Mn3Cr3Te2O16 (P1) by r2SCAN+U -> mean Bader basin volume (Mn) 7.2 Å³, mean Bader basin volume (Cr) 7.8 Å³, mean Bader basin volume (Te) 8.8 Å³, mean Bader basin volume (O) 12.9 Å³
MoMnPt2 (P4/mmm) by r2SCAN -> mean Bader basin volume (Mo) 13.1 Å³, mean Bader basin volume (Mn) 10.6 Å³, mean Bader basin volume (Pt) 18.1 Å³